First-principles data

At the optB88-vdW level, WC-type zirconium monotelluride shows a density of electronic states g(E) within roughly 0.4 eV on either side of the Fermi level of 0.315 states/eV per atom. At the DFT-PBEsol level, a neutral Ti-on-Ta antisite in Ti2TaRuAl4 (Pmm2) (32-atom cell) shows a density of electronic states g(E) within roughly 0.4 eV on either side of the Fermi level of 0.697 states/eV per atom. According to DFT-PBEsol, a Zr dopant on a Ti site (ZrTi) in tetragonal Ti₂In₅ (P4/mbm, no. 127) (1 out of 8) has a density of electronic states g(E) within roughly 0.4 eV on either side of the Fermi level of 0.658 states/eV per atom. At the HISS level, a neutral Ga-on-Cu antisite in Pd6CuGa (P4/mmm) (32-atom cell) shows a density of electronic states g(E) within roughly 0.4 eV on either side of the Fermi level of 0.572 states/eV per atom. At the DFT (r2SCAN) level, Be substituting for Fe in FeB (Cmcm) (1 in 12) shows a density of electronic states g(E) within roughly 0.4 eV on either side of the Fermi level of 0.459 states/eV per atom, a spin polarization ratio near the Fermi energy of -43.03 %, a total magnetization of the cell of 19.75 μB and a maximum atom-resolved spin moment of 2.018 μB. According to DFT (r2SCAN), a Mn dopant on a Ti site (MnTi) in calcite-type titanium(III) borate (1 out of 8) (remark: doubtful: the cells may differ in a second way, such as a distortion that only some of them made, so their differences needn't come from the stated change) has a density of electronic states g(E) within roughly 0.4 eV on either side of the Fermi level of 0.228 states/eV per atom. At the BEEF-vdW level, a Br dopant on a Se site (BrSe) (site 2 of 2) in 4Hb-tantalum(IV) selenide (P6₃/mmc, no. 194) (1 out of 32) (remark: doubtful: the cells may differ in a second way, such as a distortion that only some of them made, so their differences needn't come from the stated change) shows a density of electronic states g(E) within roughly 0.4 eV on either side of the Fermi level of 0.500 states/eV per atom. At the DFT (r2SCAN) level, FeCo2PdB4 (P-1) shows a density of electronic states g(E) within roughly 0.4 eV on either side of the Fermi level of 0.384 states/eV per atom. At the DFT (LDA) level, orthorhombic Si₂CGe (Pmm2, no. 25) shows a density of electronic states g(E) within roughly 0.4 eV on either side of the Fermi level of 0.118 states/eV per atom. At the r2SCAN+D3(BJ)-ATM+SOC level, rhombohedral LaB₂C (R-3m, no. 166) shows a density of electronic states g(E) within roughly 0.4 eV on either side of the Fermi level of 0.277 states/eV per atom. According to DFT-PBEsol, rhombohedral MgYSc₂Cu₄ (R-3m, no. 166) has a density of electronic states g(E) within roughly 0.4 eV on either side of the Fermi level of 0.670 states/eV per atom. At the DFT-PBEsol level, a Hg dopant on a Ga site (HgGa) in cubic Li₈Rh₄AlGa₃ (P-43m, no. 215) (1 out of 6) shows a density of electronic states g(E) within roughly 0.4 eV on either side of the Fermi level of 0.331 states/eV per atom. According to r2SCAN+rVV10, orthorhombic TaW₆Mo (Cmmm, no. 65) has a density of electronic states g(E) within roughly 0.4 eV on either side of the Fermi level of 0.374 states/eV per atom. According to PBEsol+D3(BJ), monoclinic Ag₅Al₇ (Pm, no. 6) has a density of electronic states g(E) within roughly 0.4 eV on either side of the Fermi level of 0.325 states/eV per atom. At the DFT-PBEsol level, a neutral N vacancy defect (VN) (next to 1 Cu) in tetragonal La₃CuN₃ (P4/mmm, no. 123) (28-atom host supercell) shows a density of electronic states g(E) within roughly 0.4 eV on either side of the Fermi level of 0.289 states/eV per atom. According to DFT (r2SCAN), an Au dopant on an Ag site (AuAg) (10-fold site) in hexagonal CaAg₆Ga₄ (P-6m2, no. 187) (1 out of 18) has a density of electronic states g(E) within roughly 0.4 eV on either side of the Fermi level of 0.340 states/eV per atom. According to hybrid DFT (HSE06), orthorhombic Au₁₂InSb₃ (Fmm2, no. 42) has a density of electronic states g(E) within roughly 0.4 eV on either side of the Fermi level of 0.251 states/eV per atom. According to hybrid DFT (HSE06), rhombohedral Zr₆AlO (R-3, no. 148) has a density of electronic states g(E) within roughly 0.4 eV on either side of the Fermi level of 0.635 states/eV per atom. According to rMS-RPBEl, a neutral Au-on-Ni antisite (AuNi) (next to 2 Au, 4 Ni and 6 Zn) in monoclinic Ni₆AuZn₅ (P2/m, no. 10) (24-atom host supercell) has a density of electronic states g(E) within roughly 0.4 eV on either side of the Fermi level of 0.402 states/eV per atom. According to hybrid DFT (HSE06), Ti substituting for Al in B2 RhAl (Pm-3m) (1 in 16) has a density of electronic states g(E) within roughly 0.4 eV on either side of the Fermi level of 0.262 states/eV per atom. According to rev-vdW-DF2, a neutral Bi vacancy defect (VBi) in rhombohedral BiSb₂Te₄ (R-3m, no. 166) (28-atom host supercell) has a density of electronic states g(E) within roughly 0.4 eV on either side of the Fermi level of 0.236 states/eV per atom. At the r2SCAN+D3(BJ) level, hexagonal Pt₃In₂ (P6₃/mmc, no. 194) shows a density of electronic states g(E) within roughly 0.4 eV on either side of the Fermi level of 0.215 states/eV per atom. At the DFT (r2SCAN) level, a neutral Fe vacancy defect (VFe) (next to 4 Al, 2 Fe and 2 Ga) in tetragonal Fe₅GaAl₂ (I4/mmm, no. 139) (32-atom host supercell) (remark: doubtful: it relaxed to a cell whose proportions differ from the given one's by over 8%) shows a density of electronic states g(E) within roughly 0.4 eV on either side of the Fermi level of 0.622 states/eV per atom, a spin polarization ratio near the Fermi energy of -41.02 %, a total magnetization of the cell of 45.36 μB and a maximum atom-resolved spin moment of 2.781 μB. According to HSE06+D3(BJ), a neutral Zr vacancy defect (VZr) (site 2 of 3) in trigonal HfZr₃STe₇ (P3m1, no. 156) (48-atom host supercell) has a density of electronic states g(E) within roughly 0.4 eV on either side of the Fermi level of 0.229 states/eV per atom.